LAK on r²SCAN geometries run on low-density amorphous structure of InGaZnO4 at 5.24 grams per cubic centimetre, O atom (bonded to 1 In and 2 Ga; 3.07 Å from the defect) at an O vacancy (charge +2; the missing O was bonded to 2 In and 1 Ga; nearest metals In at 2.4 Å, Ga at 2.5 Å, In at 2.6 Å, Ga at 3.2 Å and In at 3.4 Å) (remark: such values missed their lab check; a learned potential made the glass) finished: quadrupole coupling C_Q of ¹⁷O = 4.47 MHz